Computed values

Compound	Symmetry	Case	Functional	Result
CoIrPt2Si2	P-4m2	-	rSCAN	density of states N(E) averaged over approximately E_F ± 0.4 eV 0.690 states/eV per atom
Mg2YPd3	P4/mmm	Ca substituting for Y, 1 in 4	HSE06	density of states N(E) averaged over approximately E_F ± 0.4 eV 0.337 states/eV per atom
CuIr3La4	Pmm2, orthorhombic	-	r²SCAN+SOC	density of states N(E) averaged over approximately E_F ± 0.4 eV 0.551 states/eV per atom
Zr2Hf5C3N4	Cm, monoclinic	Ti_Zr defect (next to 3 C and 3 N), substituted fraction x = 1/6	PBEsol	density of states N(E) averaged over approximately E_F ± 0.4 eV 0.247 states/eV per atom
TaNi3	Pm-3n	Fe substituting for Ni, 1 in 24	PBEsol	density of states N(E) averaged over approximately E_F ± 0.4 eV 0.862 states/eV per atom; spin polarisation near the Fermi level -8.36 %; net spin magnetisation per cell 3.213 Bohr magnetons; largest local spin magnetic moment μ_spin 2.211 Bohr magnetons
gamma′-Ni3Al	Pm-3m	Au substituting for Al, 1 in 8	r2SCAN	density of states N(E) averaged over approximately E_F ± 0.4 eV 0.719 states/eV per atom; spin polarisation near the Fermi level -53.85 %; largest local spin magnetic moment μ_spin 0.402 Bohr magnetons
RhIr4Y2B4	Fmmm, orthorhombic	V_Ir^{×} defect (site 2 of 2), 33-site supercell	MS-B86bl	density of states N(E) averaged over approximately E_F ± 0.4 eV 0.241 states/eV per atom
W3NbS5Te3	P3m1, trigonal	V_Te^{×} defect (site 3 of 3), 36-site supercell	HSE06	density of states N(E) averaged over approximately E_F ± 0.4 eV 0.128 states/eV per atom